Computed values

optB86b-vdW gives Ca8SnN2 (Immm) a magnetic moment of 0.0 μB/atom. r2SCAN+rVV10 predicts that In4Se3 (Pnnm) has a magnetic moment of 0.0 μB/atom. r2SCAN+rVV10 gives Bi2SbTe3 (P-3m1) a magnetic moment of 0.0 μB/atom. r²SCAN gives NaV₃O₇ (Pmmn, orthorhombic) (remark: the magnetic order is undecided) a magnetic moment of 0.2 μB/atom. r²SCAN gives CaDy₃Mn₄Si₄ (P4mm, tetragonal) (remark: 4f moments left out) a magnetic moment of 0.0 μB/atom. r²SCAN gives ScMoO₄ (P2/c, monoclinic) a magnetic moment of 0.0 μB/atom. r2SCAN+U+rVV10 gives Tl₂BaO₂ (R-3m, rhombohedral) a magnetic moment of 0.0 μB/atom. HSE06 predicts that KHoW₂O₈ (C2/c, monoclinic) (remark: 4f moments left out) has a magnetic moment of 0.0 μB/atom. r²SCAN predicts that Sc₆Rh₅ (I4/mmm, tetragonal) (remark: the magnetic order is undecided) has a magnetic moment of 0.1 μB/atom. r²SCAN gives Zr₃Ni (Cmcm, orthorhombic) a magnetic moment of 0.0 μB/atom. HSE06+D3 predicts that LiGe₂N₃ (Cmc2₁, orthorhombic) has a magnetic moment of 0.0 μB/atom. r²SCAN gives Ti₂MoPb (P4/mmm, tetragonal) a magnetic moment of 0.0 μB/atom. r2SCAN+rVV10 predicts that FeIn₃Al₈Sb₁₂ (P1, triclinic) has a magnetic moment of 0.0 μB/atom. r²SCAN predicts that Zn7Be8RuS16 (P1) (remark: the magnetic order is undecided) has a magnetic moment of 0.1 μB/atom. r²SCAN gives Sc₂FeSi₂ (C2/m, monoclinic) a magnetic moment of 0.0 μB/atom. r²SCAN gives Ti₆In₂O (Fm-3m, cubic) a magnetic moment of 0.0 μB/atom. r²SCAN gives VZnAl₂ (I4/mmm, tetragonal) a magnetic moment of 0.0 μB/atom. r2SCAN+rVV10 predicts that Ag₂TiTeO₆ (R3, rhombohedral) has a magnetic moment of 0.0 μB/atom. HSE06 gives SnGeO₄ (P2₁/c, monoclinic) a magnetic moment of 0.0 μB/atom. r2SCAN+rVV10 predicts that SbB3O6 (C2) has a magnetic moment of 0.0 μB/atom. r²SCAN predicts that Zn₃BeTe₄ (P-43m, cubic) has a magnetic moment of 0.0 μB/atom. r2SCAN+rVV10 gives MgHg₂Se₃ (Imm2, orthorhombic) a magnetic moment of 0.0 μB/atom. r2SCAN+D4 predicts that BiAsSe₃ (Pnma, orthorhombic) has a magnetic moment of 0.0 μB/atom. r²SCAN gives Na₂BaSi₄ (Ima2, orthorhombic) a magnetic moment of 0.0 μB/atom. r2SCAN+rVV10 predicts that Mg2HgTe3 (Imm2) has a magnetic moment of 0.0 μB/atom. vdW-DF-cx gives merenskyite (PdTe₂) a magnetic moment of 0.0 μB/atom. r2SCANh gives loellingite FeAs₂ a magnetic moment of 0.0 μB/atom. r²SCAN predicts that Sr₃Sc₂O₅Se (P4/mmm, tetragonal) has a magnetic moment of 0.0 μB/atom. r2SCAN+rVV10 gives La₂MoO₆ (I4₁/acd, tetragonal) a magnetic moment of 0.0 μB/atom. r²SCAN predicts that ZrNbB₂ (Amm2, orthorhombic) has a magnetic moment of 0.0 μB/atom. r²SCAN predicts that Ag₃ZnF₆ (P2₁/c, monoclinic) has a magnetic moment of 0.0 μB/atom. r²SCAN predicts that CdNi₄O₈ (R-3m, rhombohedral) has a magnetic moment of 0.0 μB/atom.